| formula | space group | theory | result |
|---|---|---|---|
| Ti3V2Sb(PO4)6 | R3, No. 146 | r2SCAN+U | antimony 5p occupation number per atom 1.3; barycentre of the filled part of the Sb 5p band referenced to the valence band edge E_v -6.67 eV; phosphorus 3p occupation number per atom 1.0; barycentre of the filled part of the P 3p band referenced to the valence band edge E_v -7.61 eV; oxygen 2p occupation number per atom 5.0; barycentre of the filled part of the O 2p band referenced to the valence band edge E_v -5.38 eV |
| Ni-Cu compound Ni3Cu | I4/mmm, No. 139 | r2SCAN meta-GGA | nickel 3d occupation number per atom 8.9; band center ε_3d − E_F of occupied Ni states -2.00 eV; copper 3d occupation number per atom 9.7; band center ε_3d − E_F of occupied Cu states -3.09 eV |
| Y4SbS2 | Cmcm, No. 63 | r2SCAN meta-GGA | yttrium 4d occupation number per atom 2.2; band center ε_4d − E_F of occupied Y states -2.68 eV; antimony 5s occupation number per atom 1.5; band center ε_5s − E_F of occupied Sb states -9.93 eV; antimony 5p occupation number per atom 3.8; band center ε_5p − E_F of occupied Sb states -3.13 eV |
| La-Cu-Ag-Ga compound La2Cu3AgGa4 | P-4m2, No. 115 | r2SCAN meta-GGA | silver 4d occupation number per atom 9.7; band center ε_4d − E_F of occupied Ag states -5.27 eV; gallium 4s occupation number per atom 1.2; band center ε_4s − E_F of occupied Ga states -6.26 eV; gallium 4p occupation number per atom 2.4; band center ε_4p − E_F of occupied Ga states -2.37 eV |
| Pt5GaSn | P4/mmm | r2SCAN meta-GGA | tin 5s occupation number per atom 1.4; band center ε_5s − E_F of occupied Sn states -8.08 eV; tin 5p occupation number per atom 2.7; band center ε_5p − E_F of occupied Sn states -3.70 eV |
| C4H14N2O10Te2V2 | P-1, No. 2 | r2SCAN+U+rVV10 | nitrogen 2p occupation number per atom 3.9; barycentre of the filled part of the N 2p band referenced to the valence band edge E_v -7.06 eV; hydrogen 1s occupation number per atom 0.6; barycentre of the filled part of the H 1s band referenced to the valence band edge E_v -5.44 eV; vanadium 3d occupation number per atom 2.9; barycentre of the filled part of the V 3d band referenced to the valence band edge E_v -3.13 eV |
| Ba4Si2Te5Se3 | P1 | r2SCAN+rVV10 | barium 5p occupation number per atom 6.0; barycentre of the filled part of the Ba 5p band referenced to the valence band edge E_v -13.00 eV; silicon 3p occupation number per atom 2.5; tellurium 5s occupation number per atom 1.8; barycentre of the filled part of the Te 5s band referenced to the valence band edge E_v -10.29 eV; tellurium 5p occupation number per atom 4.9 |
| Gd-In compound Gd3In5 | Cmcm, No. 63 | r2SCAN meta-GGA | indium 5p occupation number per atom 2.1; band center ε_5p − E_F of occupied In states -2.38 eV |
| Hf3Ni3Sb4 (hafnium nickel antimonide) | I-43d, No. 220 | r2SCAN meta-GGA | antimony 5p occupation number per atom 3.7; barycentre of the filled part of the Sb 5p band referenced to the valence band edge E_v -3.53 eV |
| Ni-Pt compound Ni2Pt7 | P-31m, No. 162 | r2SCAN meta-GGA | nickel 3d occupation number per atom 8.6; band center ε_3d − E_F of occupied Ni states -2.68 eV; platinum 5d occupation number per atom 9.0; band center ε_5d − E_F of occupied Pt states -3.55 eV |
| Zr4SbN2S | P-6m2, No. 187 | r2SCAN meta-GGA | zirconium 4d occupation number per atom 2.8; band center ε_4d − E_F of occupied Zr states -3.25 eV; antimony 5s occupation number per atom 1.5; band center ε_5s − E_F of occupied Sb states -10.05 eV; antimony 5p occupation number per atom 3.6; band center ε_5p − E_F of occupied Sb states -3.39 eV |
| ThU8O18 (thorium uranium oxide) | P-1, No. 2 | r2SCAN+U | thorium 6d occupation number per atom 1.3; barycentre of the filled part of the Th 6d band referenced to the valence band edge E_v -5.10 eV; thorium 5f occupation number per atom 0.6; barycentre of the filled part of the Th 5f band referenced to the valence band edge E_v -3.77 eV; uranium 6d occupation number per atom 1.4; barycentre of the filled part of the U 6d band referenced to the valence band edge E_v -5.10 eV |
| C22H40N10O8 | P-1 | r2SCAN+rVV10 | nitrogen 2p occupation number per atom 4.0; barycentre of the filled part of the N 2p band referenced to the valence band edge E_v -4.96 eV |
| Hf-Pd-Au compound HfPdAu2 | Pmmn, No. 59 | r2SCAN meta-GGA | hafnium 5d occupation number per atom 3.0; band center ε_5d − E_F of occupied Hf states -3.27 eV; palladium 4d occupation number per atom 9.3; band center ε_4d − E_F of occupied Pd states -3.31 eV; gold 5d occupation number per atom 9.6; band center ε_5d − E_F of occupied Au states -5.18 eV |
| RaSrGdBiO6 | C2/c, No. 15 | r2SCAN meta-GGA | bismuth 6p occupation number per atom 1.1; barycentre of the filled part of the Bi 6p band referenced to the valence band edge E_v -3.60 eV; oxygen 2p occupation number per atom 5.1; barycentre of the filled part of the O 2p band referenced to the valence band edge E_v -1.45 eV |
| Mo-Cr-Ir compound Mo2CrIr5 | Amm2, No. 38 | r2SCAN meta-GGA | molybdenum 4d occupation number per atom 5.2; band center ε_4d − E_F of occupied Mo states -3.22 eV; chromium 3d occupation number per atom 5.0; band center ε_3d − E_F of occupied Cr states -2.39 eV; iridium 5d occupation number per atom 7.8; band center ε_5d − E_F of occupied Ir states -3.83 eV |
| Li2Sc(HPO4)(PO4) | P21, No. 4 | r2SCAN meta-GGA | oxygen 2p occupation number per atom 5.1; barycentre of the filled part of the O 2p band referenced to the valence band edge E_v -2.58 eV |
| PdCuSb2 (palladium copper antimonide) | P-3m1, No. 164 | r2SCAN meta-GGA | palladium 4d occupation number per atom 9.3; band center ε_4d − E_F of occupied Pd states -3.75 eV; copper 3d occupation number per atom 9.7; band center ε_3d − E_F of occupied Cu states -3.27 eV; antimony 5s occupation number per atom 1.8; band center ε_5s − E_F of occupied Sb states -9.41 eV |
| ordered MnIn0.5Ga0.5O3 | R3, No. 146 | r2SCAN+U | gallium 4s occupation number per atom 0.5; barycentre of the filled part of the Ga 4s band referenced to the valence band edge E_v -6.96 eV; gallium 4p occupation number per atom 0.7; barycentre of the filled part of the Ga 4p band referenced to the valence band edge E_v -5.07 eV; oxygen 2p occupation number per atom 5.0; barycentre of the filled part of the O 2p band referenced to the valence band edge E_v -3.92 eV |
| Pt12AuIn3 | P4/mmm | r2SCAN meta-GGA | platinum 5d occupation number per atom 9.0; band center ε_5d − E_F of occupied Pt states -3.12 eV; gold 5d occupation number per atom 9.6; band center ε_5d − E_F of occupied Au states -4.42 eV; indium 5s occupation number per atom 1.1; band center ε_5s − E_F of occupied In states -6.70 eV |
| La-Zn-Al compound La6ZnAl3 | P21/m, No. 11 | r2SCAN meta-GGA | lanthanum 5d occupation number per atom 2.4; band center ε_5d − E_F of occupied La states -1.48 eV; lanthanum 4f occupation number per atom 0.1; band center ε_4f − E_F of occupied La states -0.90 eV; zinc 3d occupation number per atom 9.9; band center ε_3d − E_F of occupied Zn states -7.10 eV |
| Ca3Pd5Al6 | Pmmn | r2SCAN meta-GGA | palladium 4d occupation number per atom 9.4; band center ε_4d − E_F of occupied Pd states -3.61 eV; aluminum 3p occupation number per atom 2.3; band center ε_3p − E_F of occupied Al states -2.90 eV |
| C12H22F3OP | Cc, No. 9 | r2SCAN+rVV10 | carbon 2p occupation number per atom 2.9; barycentre of the filled part of the C 2p band referenced to the valence band edge E_v -4.92 eV; hydrogen 1s occupation number per atom 0.6; barycentre of the filled part of the H 1s band referenced to the valence band edge E_v -4.96 eV; phosphorus 3p occupation number per atom 2.2; barycentre of the filled part of the P 3p band referenced to the valence band edge E_v -5.02 eV |
| SmCdB5O10 | P21/c, No. 14 | r2SCAN meta-GGA | oxygen 2p occupation number per atom 4.9; barycentre of the filled part of the O 2p band referenced to the valence band edge E_v -3.04 eV |